Calculated properties

compound; space group; measured; functional; low-frequency dielectric constant
PaSnN3; #161; -; r²SCAN; 31.4
ZnCrO4; #63; -; r²SCAN+rVV10; 9.8
Ca2HoTaO6; #14; CaHo0.5Ta0.5O3 (alloy): static permittivity = 28 (ceramic, microwave frequency); r²SCAN; 31.0
InOBr; #59; -; r²SCAN+rVV10; 7.7
Hf2Au2GaAl; P-4m2; -; HSE06; 20.3
rhombohedral BiAlO3; -; static permittivity = 94.2 (rhombohedral, ceramic, 298 K); HSE06; 41.4
CsLiMoO4; #82; -; r²SCAN+rVV10; 5.4
MgGa2Te4; #82; -; r²SCAN+rVV10; 10.2
ZnMoO4; #227; ZnMoO4 (P-1): static permittivity = 8.67 (ceramic, microwave frequency); r²SCAN; 8.8
brannerite-type MgV2O6; #12; -; r²SCAN+rVV10; 16.8
chalcopyrite LiInTe2; #122; static permittivity = 7.9 (tetragonal); r²SCAN; 9.1
BaTiN2; #129; -; r²SCAN+rVV10; 29.6